InAsSe3S [P1]; r²SCAN+rVV10; indium 5s occupation number per atom 1.0; indium 5s band centre (filled states only, valence band top at zero) -5.99 eV; indium 5p occupation number per atom 1.6; arsenic 4s occupation number per atom 1.5; arsenic 4s band centre (filled states only, valence band top at zero) -12.44 eV; arsenic 4p occupation number per atom 2.9
Ba6TeSe4 [Cmcm]; r²SCAN+rVV10; barium 5p occupation number per atom 6.0; occupied Ba 5p band center relative to the Fermi level -14.73 eV; tellurium 5s occupation number per atom 1.9; occupied Te 5s band center relative to the Fermi level -11.90 eV; tellurium 5p occupation number per atom 5.4; occupied Te 5p band center relative to the Fermi level -3.60 eV
orthorhombic Pd₆Cu₅As [Immm]; r2SCAN; arsenic 4p occupation number per atom 3.4; occupied As 4p band center relative to the Fermi level -5.31 eV
AgGa2Al3 [C2/m]; r2SCAN; silver 4d occupation number per atom 9.7; occupied Ag 4d band center relative to the Fermi level -5.93 eV; gallium 4s occupation number per atom 1.2; occupied Ga 4s band center relative to the Fermi level -5.89 eV; gallium 4p occupation number per atom 2.1; occupied Ga 4p band center relative to the Fermi level -4.44 eV
tetragonal Ba₂SnTaO₆ [I4/m]; r2SCAN; tantalum 5d occupation number per atom 2.4; occupied Ta 5d band center relative to the Fermi level -6.59 eV; oxygen 2p occupation number per atom 5.0; occupied O 2p band center relative to the Fermi level -5.23 eV
tetragonal ZnCN₂ [I4̄2d]; r2SCAN; zinc 3d occupation number per atom 9.9; zinc 3d band centre (filled states only, valence band top at zero) -5.12 eV; carbon 2p occupation number per atom 1.9; carbon 2p band centre (filled states only, valence band top at zero) -4.90 eV; nitrogen 2p occupation number per atom 4.2; nitrogen 2p band centre (filled states only, valence band top at zero) -3.80 eV
rhombohedral AgBi₂IrO₆ [R3]; r2SCAN; silver 4d occupation number per atom 9.8; occupied Ag 4d band center relative to the Fermi level -2.81 eV; bismuth 6s occupation number per atom 1.7; occupied Bi 6s band center relative to the Fermi level -9.57 eV; bismuth 6p occupation number per atom 1.3; occupied Bi 6p band center relative to the Fermi level -5.16 eV
K5PuO6 [C2/m]; r²SCAN+U; oxygen 2p occupation number per atom 4.8; oxygen 2p band centre (filled states only, valence band top at zero) -1.31 eV
tetragonal CrPt₉In₂ [P4/mmm]; r2SCAN; chromium 3d occupation number per atom 4.8; occupied Cr 3d band center relative to the Fermi level -2.21 eV; platinum 5d occupation number per atom 9.0; occupied Pt 5d band center relative to the Fermi level -3.35 eV; indium 5s occupation number per atom 1.2; occupied In 5s band center relative to the Fermi level -6.53 eV
monoclinic Pd₂Au₃Sn₂ [C2/m]; r2SCAN; tin 5p occupation number per atom 2.6; occupied Sn 5p band center relative to the Fermi level -3.94 eV
orthorhombic Hg(HF₂)₂ [Fddd]; r2SCAN; mercury 5d occupation number per atom 9.9; mercury 5d band centre (filled states only, valence band top at zero) -2.79 eV; hydrogen 1s occupation number per atom 0.3; hydrogen 1s band centre (filled states only, valence band top at zero) -5.85 eV; fluorine 2p occupation number per atom 5.7; fluorine 2p band centre (filled states only, valence band top at zero) -2.04 eV
orthorhombic BaSrP₂O₇ [Pnma]; r2SCAN; barium 5p occupation number per atom 5.9; barium 5p band centre (filled states only, valence band top at zero) -9.74 eV; phosphorus 3p occupation number per atom 1.1; phosphorus 3p band centre (filled states only, valence band top at zero) -4.85 eV; oxygen 2p occupation number per atom 5.1; oxygen 2p band centre (filled states only, valence band top at zero) -2.43 eV